Calculations on a (111)-oriented HfNiSi2 surface (P4/nmm) (without spin polarization) with r²SCAN yield a surface energy of 1.83 J/m2.

With r²SCAN, we obtain for a (20-1)-oriented Hf2Ni6Pt surface (C2/m) (without spin polarization) a surface energy of 2.19 J/m2.

With r²SCAN, we obtain for the (31-2) surface of Ta2V3C4 (C2/m) a surface energy of 1.96 J/m2.

Calculations on the (1-10) surface of Na7Sr8Mn8TlH48 (Imm2) with r²SCAN yield a surface energy of 0.37 J/m2.

With r²SCAN+rVV10, we obtain for a (01-15)-oriented ordered GeTe0.875Se0.125 surface (R3m) a surface energy of 0.37 J/m2.

Calculations on a (100)-oriented LiCN surface (Pnma) with r²SCAN yield a surface energy of 0.22 J/m2.

With RPBE, we obtain for a (110)-oriented CoNi3Ge8 surface (Pm-3m) (without spin polarization) a surface energy of 0.70 J/m2.

Calculations on the (110) surface of LiAlTiO4 (Imma) with r²SCAN (remark: may be polar) yield a surface energy of 1.34 J/m2.

Calculations on the (151) surface of Sr3Rh2Sn7 (Cmmm) with r²SCAN yield a surface energy of 0.65 J/m2.

With r²SCAN+rVV10, we obtain for the (001) surface of Ga3Mo(NO2)4(NO3)16 (P1) (remark: perhaps lowered by a distortion) a surface energy of 0.19 J/m2.

With r²SCAN+rVV10, we obtain for a (12-32)-oriented RbLi6TaO6 surface (R-3m) a surface energy of 0.98 J/m2.

Calculations on a (102)-oriented AgMg2GaSe4 surface (I-42m) with r²SCAN+rVV10 yield a surface energy of 0.58 J/m2.

With r²SCAN, we obtain for a (010)-oriented Sr3Ni2Ga3 surface (Cmcm) (without spin polarization) a surface energy of 0.45 J/m2.

Calculations on a (010)-oriented Zn2TaN3 surface (Pmc21) with r²SCAN+rVV10 yield a surface energy of 1.06 J/m2.

Calculations on the (211) surface of Zr6Rh7Ga16 (Fm-3m) with r²SCAN yield a surface energy of 1.61 J/m2.

Calculations on a (10-10)-oriented Zr6ZnTe2 surface (P-62m) with r²SCAN yield a surface energy of 1.34 J/m2.

Calculations on a (001)-oriented Sb3AsS6 surface (Pmc21) with r²SCAN+rVV10 yield a surface energy of 0.23 J/m2.

Calculations on the (111) surface of Ni3RhSi8 (Pm-3m) (no spin) with r²SCAN yield a surface energy of 1.17 J/m2.

With r²SCAN, we obtain for a (01-12)-oriented ScIn(BO3)2 surface (R-3) a surface energy of 1.08 J/m2.

Calculations on a (111)-oriented La8Ir24AuGa15 surface (Cmm2) with r²SCAN yield a surface energy of 1.68 J/m2.

With r²SCAN, we obtain for a (023)-oriented Ti4NiC2 surface (Cmcm) (without spin polarization) a surface energy of 2.30 J/m2.

With r²SCAN, we obtain for a (001)-oriented UFe2Al10 surface (Cmcm) a surface energy of 1.35 J/m2.

With r²SCAN+rVV10, we obtain for a (001)-oriented FeB-type ZrGe surface a surface energy of 1.65 J/m2.

With r²SCAN, we obtain for the (010) surface of LiBaB3S6 (Cc) a surface energy of 0.54 J/m2.

Calculations on a (10-13)-oriented PtSeS surface (P3m1) with r²SCAN+rVV10 (remark: may be polar) yield a surface energy of 0.77 J/m2.

With r²SCAN, we obtain for a (0001)-oriented NiVTe2 surface (P-3m1) a surface energy of 0.26 J/m2.

With r²SCAN, we obtain for a (111)-oriented ReTeSe surface (F-43m) (remark: may be polar) a surface energy of 0.81 J/m2.

With GGA-PBEsol, we obtain for a (101)-oriented YPd2Si2 surface (I4/mmm) a surface energy of 1.75 J/m2.

Calculations on a (01-13)-oriented Ba3O2Br surface (P-3m1) with r²SCAN yield a surface energy of 0.30 J/m2.

Calculations on a (100)-oriented MgCu2-type ErAl2 surface with r²SCAN yield a surface energy of 1.54 J/m2.

With r²SCAN+rVV10, we obtain for the (103) surface of Sc4AuGa3 (P4/mmm) a surface energy of 1.45 J/m2.

Calculations on a (201)-oriented ordered Zr0.25Ti0.75N surface (Cmmm) with r²SCAN yield a surface energy of 1.45 J/m2.